formula & system & theory & remark & 0 K thermochemical threshold energy [eV] \\
\hline
gas-phase dissociative ionization e⁻ + NMe2 → NMe + CH3⁺ + 2 e⁻ & parent molecule: dimethylaminyl radical & CCSD(T)//ωB97X-D3(BJ) & not checked against measurements & 12.84 \\
PFCl⁻ + F dissociation channel of electron attachment to an isolated PF$_{2}$Cl molecule & - & ωB97M-V//ωB97X-D3(BJ) & not checked against measurements & 4.13 \\
gas-phase dissociative electron attachment e⁻ + MoCl(NMe2) → MoCl⁻ + NMe2 & - & r²SCAN-D4//ωB97X-D3(BJ) & not checked against measurements; a ground state's spin is unsure & 1.73 \\
gas-phase dissociative ionization e⁻ + Rh(EtCp)(C2H4)2 → Rh(EtCp)(C2H4)⁺ + C2H4 + 2 e⁻ & - & B2GP-PLYP-D3(BJ)//ωB97X-D3(BJ) & not checked against measurements & 8.36 \\